First-principles data

| Formula | Space group | Case | Method | Valence band maximum below the vacuum level [eV] | experiment |
|---|---|---|---|---|---|
| SnGe4Si | No. 156 | (11-20) facet, 6.2 Å thick hydrogen-passivated film | PBE | 4.7 | - |
| monoclinic gallium telluride | No. 12 | free-standing 2D crystal, 2-layer stack | PBE+D3(BJ) | 4.8 | GaTe (C2/m): ionisation energy 4.95 eV |